First-principles data

- PbSn2Sr3Ba3Ge3 [#5]: DFT (r2SCAN) average distance from Sn to its 2 nearest neighbors 2.812 Å, average distance from Pb to its 2 nearest neighbors 2.894 Å